First-principles data

We ran r2SCAN on one indium and one iridium atom with their lattice sites swapped in Ir-In compound IrIn3 [Pnma, no. 62] (charge: 0) and found that its defect formation energy E_form of a closely spaced antisite pair is 2.57 eV.

We ran HSE06 on a Ga-vacancy complex in germanium and found that its pair binding energy for Fermi level at the valence band maximum (energy cost of separating the pair) is 0.71 eV, its pair binding energy for Fermi level in the middle of the gap (energy cost of separating the pair) is 0.33 eV, its pair binding energy for Fermi level at the conduction band minimum (energy cost of separating the pair) is -0.08 eV and its pair binding energy for neutral defects (energy cost of separating the pair) is 0.71 eV.

We ran r²SCAN+U on a disordered solid solution of Fe0.25Ni0.75CO3 [R-3c, no. 167] and found that its V/N is 9.2 Å³ per atom.

When germanium monosulfide [Pmma, no. 51] is calculated with r²SCAN+rVV10, the electron affinity E_EA of the free-standing monolayer is 4.81 eV, the monolayer thickness t (top to bottom atomic plane) is 4.25 Å, the lattice strain on going from bulk to free-standing monolayer is 0.0 %, the interlayer d-spacing of the bulk is 7.45 Å and the shortest distance between atoms in adjacent layers is 3.81 Å.

We ran r2SCAN on a (10-10)-oriented D019 SnFe3 surface (Sn termination above Fe) and found that its mean in-plane tensile surface stress is 2.0 N/m.

We ran r²SCAN with HSE06 band edges on Pr at the Li position in lithium scandate [I41/amd, no. 141] (optimal growth conditions for forming the defect) and found that its formation energy for E_F in the middle of the band gap is -0.30 eV.

When Ca migration by the vacancy mechanism in Ca3Al2P4 [C2/c] (charge: 2, path: the easiest) is calculated with r²SCAN on a learned potential's paths, the migration barrier E_m is 0.96 eV.

We ran r²SCAN with HSE06 band edges on O vacancy in NaLi3SiO4 [I41/a] (site 16f at 0.1 0.41 0.45, in the growth that favours it most) (remark: further charges may be stable) and found that its energy of formation for net charge +1 with the electron chemical potential at the VBM is -2.21 eV.

When a (2 0 1)-oriented surface of BaPd2Se4 (barium palladium selenide) [P21/m, no. 11] (3 Se termination above BaPdSe) is calculated with r²SCAN+rVV10, the outward displacement of the outermost Se atoms relative to the slab centre is 0.31 Å.

We ran HSE06 on Mg at the Li position in LiTlS (lithium thallium sulfide) [P4/nmm, no. 129] and found that its donor level (+/0) above E_v is 1.51 eV and its donor level (+/0) below E_c is 0.00 eV.

When F at the S position in Sr2SnS4 (strontium tin sulfide) [Ama2, no. 40] (4b site (0.25, 0.07, 0.81)) is calculated with r²SCAN+rVV10 with HSE06 band edges, the transition level (+/-) above E_v is 2.19 eV and the transition level (+/-) below E_c is 1.42 eV.

When Br vacancy in NaLi2CuBr4 [I-42m] is calculated with r²SCAN+rVV10 with HSE06 band edges (remark: further charges may be stable), the emission linewidth at 300 K for hole capture by the -1 charge state is 0.56 eV.

We ran r2SCAN on S on O's site next to interstitial O in beta-Ga2O3 [C2/m] (remark: S_O–O_i(+2) has rearranged away from the named sites) and found that its metastable double donor level (2+/+) above E_v is 1.44 eV.

We ran r²SCAN+rVV10 with HSE06 band edges on antisite Se on the S sublattice in Cd4Se3S [Pmn21, no. 31] (optimal growth conditions for forming the defect) and found that its formation energy for E_F in the middle of the band gap is -0.03 eV.

We ran r2SCAN on a (1 0 0)-oriented B2 RuZr surface [Pm-3m, no. 221] (half a plane of Ru termination above Zr) and found that its outward displacement of the outermost Ru atoms relative to the slab centre is -0.35 Å.

When O at the As position in NaCdAs (sodium cadmium arsenide) [Pnma, no. 62] is calculated with r²SCAN with HSE06 band edges, the donor level (+/0) above E_v is 0.23 eV and the donor level (+/0) below E_c is 0.00 eV.